Relaxed structures from a DFT study of Si substituting for Mo at the coincidence interface of tetragonal MoSi2(110) with O-terminated α-quartz SiO2(0001)

They can include metastable forms and reference structures, such as a clean host or a free molecule. Learned potentials proposed many of the starting structures, and made any amorphous part.

A slab (Mo46O84Si130, net moment 1.7 μB), relaxed in r2SCAN with the first 48 atoms held:
260
Lattice="13.5521 0 0 6.7438 11.755 0 0 0 35.76" pbc="T T F"
Si 11.735 5.017 15.068
Si 16.52 6.663 15.313
Si 7.005 3.799 15.428
Si 12.997 10.16 15.391
Si 10.858 0.272 15.528
Si 2.146 1.629 15.549
O 11.549 3.495 15.582
Si 7.978 8.313 15.636
O 16.354 5.294 16.173
O 13.618 8.91 16.209
O 2.365 0.235 16.319
O 11.591 6.006 16.345
O 16.378 7.924 16.29
O 7.434 2.557 16.372
O 6.739 5.064 16.422
O 17.234 10.795 16.534
O 12.468 11.173 16.567
O 11.331 1.356 16.683
O 1.94 2.75 16.739
O 8.478 7.139 16.692
O 7.2 9.367 16.652
Si 11.523 3.014 17.177
Si 16.282 5.297 17.862
Si 13.972 9.064 17.891
Si 16.12 10.508 17.946
Si 11.7 5.409 17.984
Si 7.162 2.565 18.054
Si 7.144 5.148 18.103
Si 9.457 6.569 18.131
Si 7.121 10.484 18.069
Si 11.685 10.558 18.084
Mo 9.457 11.721 18.245
Si 2.705 2.8 18.276
Mo 13.926 4.008 18.313
Mo 7.139 7.89 18.349
Mo 16.287 7.909 18.286
Mo 18.447 11.67 18.331
Mo 7.171 0.005 18.384
Mo 4.936 3.928 18.43
Mo 9.439 3.941 18.351
Si 13.987 6.564 18.393
Mo 11.673 7.933 18.424
Si 9.317 1.348 18.528
Si 4.974 1.372 18.454
Si 4.962 6.47 18.463
Si 9.544 9.224 18.472
Si 18.451 9.164 18.571
Si 13.327 1.708 18.715
O 4.02 2.938 6.503
O 4.986 1.682 6.692
O 5.432 7.74 6.849
O 13.777 0.622 6.863
O 8.921 5.308 6.886
O 11.011 8.508 6.966
O 15.124 11.383 7.112
O 15.072 5.354 7.187
O 7.626 11.167 7.712
Si 4.433 2.477 7.997
O 8.366 6.202 8.11
O 17.593 9.544 8.067
O 11.449 7.615 8.236
O 15.633 4.369 8.332
Si 5.092 8.264 8.331
Si 9.086 4.776 8.403
O 16.233 9.176 8.426
Si 13.544 0.545 8.461
Si 10.576 8.975 8.453
Si 15.377 10.637 8.485
Si 14.6 5.573 8.723
O 5.466 3.341 8.872
O 3.415 1.701 8.966
O 8.161 3.584 8.966
O 9.072 8.889 8.959
O 12.118 0.209 9.079
O 10.515 4.704 9.113
O 6.393 8.835 9.11
O 13.121 5.206 9.18
O 11.341 10.194 9.188
O 4.343 7.207 9.308
O 14.037 10.128 9.258
O 14.306 1.576 9.436
O 16.224 11.607 9.489
O 15.194 6.769 9.618
Si 6.767 3.547 9.797
Si 7.781 8.754 9.908
Si 11.768 5.092 10.047
Si 2.238 1.772 10.059
Si 12.687 10.221 10.106
Si 10.924 0.047 10.153
Si 16.656 7.014 10.31
O 6.63 4.96 10.569
O 7.83 7.364 10.735
O 6.849 2.328 10.848
O 2.295 3.211 10.776
O 11.478 6.485 10.824
O 7.868 10.001 10.945
O 10.854 1.422 10.995
O 12.667 11.582 10.987
O 2.45 0.579 11.141
O 11.97 3.881 11.109
O 3.408 5.648 11.137
O 12.585 8.937 11.088
O 18 10.541 11.133
O 16.551 8.274 11.33
Si 7.288 6.073 11.529
Si 6.499 1.088 11.808
Si 2.72 4.362 11.815
Si 12.042 7.621 11.83
Si 11.323 2.639 11.919
Si 8.499 11.106 11.929
Si 17.297 9.47 12.123
O 8.595 5.428 12.244
O 14.88 4.822 12.503
O 7.882 0.681 12.562
O 6.133 6.497 12.577
O 13.292 7.01 12.643
O 10.001 3.183 12.69
O 3.8 3.752 12.841
O 10.805 8.071 12.795
O 7.251 11.659 12.805
O 5.362 1.558 12.875
O 12.452 2.072 12.941
O 9.65 10.469 12.881
O 16.196 10.278 13.006
O 18.443 8.816 13.079
Si 9.337 4.507 13.334
Si 14.187 5.937 13.438
Si 15.329 11.478 13.646
Si 13.248 0.925 13.744
Si 4.568 2.668 13.742
Si 5.539 7.471 13.715
Si 10.365 9.305 13.742
O 10.549 5.351 14.016
O 15.357 6.735 14.196
O 8.23 4.089 14.432
O 13.206 5.15 14.448
O 11.713 9.812 14.478
O 14.146 10.862 14.539
O 12.171 0.048 14.615
O 9.581 0.607 14.607
O 4.425 6.69 14.582
O 6.829 7.838 14.638
O 14.325 1.653 14.71
O 3.457 1.943 14.67
O 5.637 3.469 14.653
O 9.278 8.839 14.868
Mo 1.566 1.971 20.509
Si 8.336 3.291 20.51
Si 12.817 3.395 20.534
Si 6.064 4.567 20.54
Si 10.572 4.592 20.458
Si 15.078 4.618 20.499
Mo 8.318 5.919 20.55
Si 10.586 7.224 20.544
Si 15.121 7.237 20.522
Si 8.28 8.504 20.547
Si 12.828 8.549 20.519
Si 8.317 11.127 20.509
Si 12.834 11.111 20.516
Si 17.317 11.127 20.498
Si 8.296 0.642 20.616
Si 3.795 0.652 20.563
Mo 6.051 1.975 20.63
Mo 10.601 1.961 20.599
Si 3.811 3.314 20.576
Mo 3.803 5.92 20.619
Mo 12.839 5.933 20.569
Si 6.077 7.208 20.585
Si 17.305 8.514 20.624
Mo 6.067 9.82 20.631
Mo 10.55 9.837 20.641
Mo 15.092 9.821 20.621
Si 12.84 0.567 20.681
Si 4.946 1.331 22.82
Si 9.475 1.344 22.799
Si 13.993 1.349 22.832
Si 2.66 2.634 22.822
Si 7.189 2.629 22.837
Si 11.711 2.647 22.824
Mo 4.925 3.938 22.84
Mo 9.454 3.946 22.805
Mo 13.971 3.941 22.809
Si 7.201 5.251 22.784
Si 11.712 5.267 22.792
Si 16.221 5.252 22.832
Si 4.917 6.55 22.814
Si 9.426 6.548 22.77
Si 13.947 6.564 22.771
Mo 11.702 7.869 22.829
Mo 16.221 7.864 22.842
Si 9.439 9.177 22.822
Si 13.964 9.185 22.801
Si 18.494 9.179 22.837
Si 16.203 10.471 22.816
Mo 2.669 0.04 22.856
Mo 7.204 0.029 22.863
Mo 11.731 0.03 22.86
Mo 7.18 7.862 22.859
Si 7.178 10.461 22.883
Si 11.698 10.477 22.852
Si 10.559 4.604 25.042
Si 10.608 7.226 25.039
Si 15.098 7.235 25.001
Si 3.787 0.648 25.1
Si 8.321 0.683 25.122
Si 12.847 0.693 25.119
Mo 1.54 1.997 25.102
Mo 6.053 1.978 25.111
Mo 10.582 2.02 25.067
Si 3.803 3.285 25.14
Si 8.33 3.3 25.07
Si 12.849 3.332 25.115
Si 6.025 4.564 25.051
Si 15.09 4.599 25.138
Mo 3.8 5.893 25.064
Mo 8.322 5.883 25.053
Mo 12.847 5.918 25.07
Si 6.064 7.203 25.133
Si 8.301 8.478 25.128
Si 12.832 8.526 25.105
Si 17.387 8.535 25.067
Mo 6.041 9.813 25.134
Mo 10.561 9.806 25.087
Mo 15.092 9.832 25.085
Si 8.291 11.115 25.147
Si 17.367 11.149 25.094
Si 12.837 11.134 25.153
Si 7.098 5.14 27.19
Si 11.69 5.218 27.245
Si 9.513 6.59 27.192
Mo 16.307 7.97 27.173
Mo 7.211 0.053 27.332
Mo 11.744 0.106 27.274
Si 13.865 1.577 27.343
Si 7.225 2.637 27.323
Mo 9.413 4.02 27.287
Si 16.265 5.463 27.319
Si 14.054 6.707 27.267
Mo 11.748 7.826 27.298
Si 16.269 10.671 27.278
Mo 9.352 11.686 27.311
Si 4.882 1.176 27.351
Si 9.505 1.422 27.363
Si 2.661 2.433 27.352
Si 11.614 2.688 27.362
Mo 4.891 3.883 27.361
Mo 13.994 4.097 27.381
Si 4.925 6.584 27.365
Mo 7.217 7.662 27.355
Si 9.511 9.119 27.369
Si 14.052 9.246 27.436
Si 7.149 10.139 27.415
Si 11.641 10.409 27.374
Mo 18.276 9.201 28.059
Si 0.378 0.003 29.029
Si 2.671 3.96 29.051
Si 8.352 5.802 29.059
Si 12.803 6.021 29.114
Si 6.023 2.011 29.204
Si 15.845 9.428 29.274
